First-principles data

formula, space group, case, experimental value, functional, remark, result
bixbyite In2O3, Ia-3, interstitial Cl, -, HSE06 hybrid DFT, further charges may be stable, transition level above valence band (+3/+1) 0.46 eV; transition level below conduction band (+3/+1) 2.13 eV; transition level above valence band (+1/-1) 1.72 eV; transition level below conduction band (+1/-1) 0.88 eV
InF2, C2/c, "(11-1) surface, ending in half a plane of In over F, from the bulk band edges", -, HSE06 hybrid DFT, -, electron affinity 3.85 eV
rutile cobaltous fluoride, -, "neutral F-site vacancy (V(F)), F-rich", -, r2SCAN+U, -, formation energy 5.87 eV
intermetallic Tb3Tl5, Cmcm, "(110) slab, top layer a half-occupied layer of Tl, then Tl", -, r2SCAN meta-GGA, -, tensile surface stress averaged over directions 0.7 N/m
calcium magnesium nitride (CaMg2N2), P-3m1, C-for-N substitution (C(N)), -, r2SCAN with HSE06 band edges, -, transition level above valence band (+2/+1) 0.17 eV; transition level below conduction band (+2/+1) 3.08 eV; transition level above valence band (+1/0) 0.69 eV; transition level below conduction band (+1/0) 2.56 eV; transition level above valence band (0/-1) 1.45 eV; transition level below conduction band (0/-1) 1.80 eV
gallium monoarsenide (GaAs), -, N-for-As substitution neighboring an In-for-Ga substitution (N(As)–In(Ga)), -, HSE06 hybrid DFT, shallow levels aren't counted, only stable charge 0 e
La2Al3Ge4, Cmce, "(101) surface, ending in La over Ge", -, r2SCAN meta-GGA, -, tensile surface stress averaged over directions 0.9 N/m
coesite (silicon(IV) oxide), -, native Si interstitial (Si(i)), -, r2SCAN with HSE06 band edges, -, unpaired electrons (charge +4) 0.00; unpaired electrons (charge +3) 1; unpaired electrons (charge +2) 0.00; unpaired electrons (charge +1) 1; unpaired electrons (charge 0) 0.00; unpaired electrons (charge -1) 1
intermetallic RuRhGa2, Fm-3m, "(111) slab, top layer a half-occupied layer of Rh, then Ga", -, r2SCAN meta-GGA, -, tensile surface stress averaged over directions 2.5 N/m
CsCl-type OsZr, -, -, "band gap = 0 eV (a metal, no gap)", r2SCAN meta-GGA, -, calculated band gap with spin-orbit coupling 0.00 eV
hexagonal lanthanum sesquioxide, -, H interstitial neighboring a Sr-for-La substitution (H(i)–Sr(La)), -, HSE06 hybrid DFT, -, transition level above valence band (0/-2) 3.51 eV; transition level below conduction band (0/-2) 1.79 eV
orthorhombic CaZrO3, Pnma, "interstitial Zr, in the growth that favours it most", -, r2SCAN with HSE06 band edges, further charges may be stable, formation energy with Fermi level at valence band top (charge +4) -11.84 eV; formation energy with Fermi level at valence band top (charge +3) -7.37 eV; formation energy with Fermi level at valence band top (charge +2) -3.22 eV; formation energy with Fermi level at valence band top (charge +1) 1.42 eV; formation energy with Fermi level at valence band top (charge 0) 6.58 eV
Sr2Ge3O8, C2/m, "N on O's site, site 4i at 0.09 0 0.4", -, r2SCAN with HSE06 band edges, -, zero phonon line (electron capture at charge 0) 2.61 eV; relaxation energy (electron capture at charge 0) 1.08 eV; mean phonon energy (electron capture at charge 0) 68 meV; lower bound on the Huang Rhys factor (electron capture at charge 0) 15.9; classical barrier to nonradiative capture (electron capture at charge 0) 0.53 eV; emission peak if radiative (electron capture at charge 0) 1.52 eV
rhenium dioxytrifluoride (ReO2F3), P21/c, "(001) slab, top layer O, then O and F", -, r2SCAN+rVV10, -, surface energy 0.16 J/m²
silicon(IV) selenide (SiSe2), I-42d, As-for-Si substitution (As(Si)), -, r2SCAN+rVV10 with HSE06 band edges, further charges may be stable, zero phonon line (electron capture at charge 0) 1.70 eV; relaxation energy (electron capture at charge 0) 0.51 eV; mean phonon energy (electron capture at charge 0) 26 meV; lower bound on the Huang Rhys factor (electron capture at charge 0) 19.8; classical barrier to nonradiative capture (electron capture at charge 0) 0.69 eV; emission peak if radiative (electron capture at charge 0) 1.19 eV
Sr6SeS5, C2/m, "Se antisite on the S site (Se(S)), site 4g at 0 0.33 0", -, r2SCAN+rVV10 with HSE06 band edges, -, transition level above valence band (+1/0) 0.04 eV; transition level below conduction band (+1/0) 3.31 eV
TmAgSe2, P212121, "F on Se's site, site 4a at 0.23 0.58 0.73", -, r2SCAN with HSE06 band edges, -, emission width at 300 K (hole capture at charge -1) 0.41 eV
MnP-type palladium monogermanide, -, dilute B-for-Ge substitution (B(Ge)), -, r2SCAN meta-GGA, with a chemical potential of -0.11 eV for the replaced atom, heat of solution from its element 1.55 eV
CuYOSe, P4/nmm, Mg-for-Cu substitution (Mg(Cu)), -, r2SCAN with HSE06 band edges, further charges may be stable, transition level above valence band (+1/-1) 2.19 eV; transition level below conduction band (+1/-1) 0.24 eV
copper(II) hexafluorozirconate (CuZrF6), P-1, "(111) slab, top layer F, then 2 F", -, r2SCAN meta-GGA, -, calculated gap at face 0.40 eV
MnCs4As2S8, P-1, "(001) slab, top layer Cs, then 2 S", -, r2SCAN+rVV10, -, surface energy 0.27 J/m²
intermetallic La3Ni4Ga2, C2/m, "(001) slab, top layer La, then Ni", -, r2SCAN meta-GGA, -, surface energy 0.90 J/m²
C11H11NO5Zn, P21, -, -, r2SCAN+rVV10, -, exfoliation energy 26.3 meV/Å²; exfoliation energy 32 meV/atom; layer ionisation energy 5.35 eV; layer electron affinity 1.23 eV
MnCoxNi1−xSi (x = 0.75), Pnma, disordered solid solution, -, r2SCAN meta-GGA, -, mixing energy 10.0 meV/atom; interaction parameter 0.160 eV per shared site; net spin moment 1.24 μB/atom; density 6.56 g/cm³; volume above Vegard's law -0.2 %
copper cobalt oxide (CuCoO3), R-3, "(01-12) slab, top layer 2 O, then CuCo", -, r2SCAN+U, -, surface energy 1.39 J/m²
valentinite (antimony sesquioxide), -, Li interstitial (Li(i)), -, r2SCAN with HSE06 band edges, further charges may be stable, unpaired electrons (charge +1) 0.00; unpaired electrons (charge 0) 1
strontium nitride fluoride (Sr2NF), Fd-3m, -, -, r2SCAN meta-GGA, -, calculated least direct gap 1.76 eV
TixCr1−xRh3 (x = 0.5), Pm-3m, disordered solid solution, -, r2SCAN meta-GGA, -, formation energy -0.40 eV per atom
τ7-Al3Fe2Si3, -, "(001) slab, top layer 2 Si, then Si and, on the other side, top layer 2 Al, then Fe2Si", -, r2SCAN meta-GGA, -, mean surface energy 1.77 J/m²; mean tensile surface stress averaged over directions 1.6 N/m
Sc2H3P3O9, P63/m, "(10-11) slab, top layer H, then O and ScPO2", -, r2SCAN meta-GGA, -, surface energy 0.38 J/m²
hafnium zirconium oxide (Hf7ZrO16), P-1, Nb-for-Zr substitution (Nb(Zr)), -, HSE06 hybrid DFT, -, transition level above valence band (+1/0) 3.50 eV; transition level below conduction band (+1/0) 2.08 eV; transition level above valence band (0/-1) 4.28 eV; transition level below conduction band (0/-1) 1.31 eV
hafnium titanium nickel antimonide (HfTi2Ni4Sb4), I-42m, "(101) slab, top layer Ni, then TiSb, from the bulk band edges", -, r2SCAN meta-GGA, -, electron affinity 3.80 eV